Calculated properties

Q: What does DFT-r2SCAN give for interstitial Mo at the perfect 60° dislocation in Si in #227 (Burgers vector 1/2⟨110⟩, line along ⟨110⟩, glide plane (111), core structure: glide set, with a 5/7 ring and its core atoms paired along the line, one defect per 15.4 Å of line)?
A: The distance between molybdenum and its closest atom in the bulk, charge 0 is 2.44 angstrom, the Lowdin charge of Mo, bulk defect in charge state 0 is 0.10 e and the bulk defect relaxation volume (q = 0) is 3.0 Å^3.

Task: estimate the rev-vdW-DF2 result for the reaction Ni(CH3CH(CH2)CH3)(tmeda)Cl* → Ni(CH3C(CH2)CH3)(tmeda)Cl* + H* on Al-terminated Ni2Al3(10-11) (tmeda: tetramethylethylenediamine) (remark: this method puts whole depositions too far uphill; a pose with a barely broken bond is lower).
Answer: reaction energy with each species adsorbed separately -0.12 eV